{"formula": "cubic BN", "xc": "DFT (LDA)", "total-energy difference E − E_P63/mmc [meV per atom]": -66.18}